First-principles data

- ScV3B8 [P6/mmm, No. 191]: RPA@r2SCAN E_f -0.77 eV/atom
- Li4BaN2 [I41/amd, No. 141]: r2SCAN E_f -0.54 eV/atom
- ordered Zn2Sn0.75Ge0.25O4 [Cm, No. 8]: PBEsol E_f -1.47 eV/atom
- Nb5Ir [Cmmm, No. 65]: r2SCAN E_f -0.27 eV/atom
- La3HfSc2Ga6 [Cmmm, No. 65]: PET-MAD-S 1.6 (machine-learned potential) E_f -0.57 eV/atom
- AgAu5Cd2 [I4/mmm, No. 139]: HSE06 E_f -0.15 eV/atom
- NiCuTe [F-43m, No. 216]: PBEsol E_f -0.09 eV/atom
- FeTeSe [Pmn21, No. 31]: PET-OMat-S (machine-learned potential) E_f -0.25 eV/atom
- PTe [I4/mmm, No. 139]: HSE06 E_f 0.33 eV/atom
- Li3AgSr4As4 [I-42m, No. 121]: r2SCAN E_f -1.13 eV/atom
- TiWPtAl3 [Amm2, No. 38]: r2SCAN+SOC E_f -0.51 eV/atom
- Ti3Zn2Si [P4/mmm, No. 123]: HSE06 (remark: doubtful: it includes the strain energy of another functional's geometry) E_f -0.30 eV/atom
- AuZn [Pmma, No. 51]: PBEsol E_f -0.22 eV/atom; vs observed: AuZn (Pm-3m): formation enthalpy = -46.1 kJ/mol (298 K)
- CuHg2GaSe4 [I-4, No. 82]: LDA (remark: doubtful: it includes the strain energy of another functional's geometry) E_f -0.33 eV/atom
- Bi2InSbTe6 [Cm, No. 8]: rVV10 E_f -0.19 eV/atom
- BaC2N2Se2 [C2/c]: PET-OMat-S (machine-learned potential) E_f -0.41 eV/atom
- CdAu2Al [P4/mmm, No. 123]: HSE06 E_f -0.29 eV/atom
- RbKCaPbO4 [P2/m]: r2SCAN E_f -1.82 eV/atom
- Ta2Ti2CN3 [Pm]: r2SCAN E_f -1.19 eV/atom
- Sr2PtAu [P4/mmm, No. 123]: SCAN E_f -0.88 eV/atom
- LaLuCu2O2Te2 [P4mm, No. 99]: MACE-MPA-0 (machine-learned potential) E_f -1.90 eV/atom
- ordered Ga0.2Al0.8As0.8Sb0.2 [I-4m2, No. 119]: LDA E_f -0.38 eV/atom
- LuNi4Ga [F-43m]: optB88-vdW E_f -0.45 eV/atom
- ordered CdS0.25Se0.5Te0.25 [C2/m, No. 12]: PET-OMAD-S (machine-learned potential) E_f -0.42 eV/atom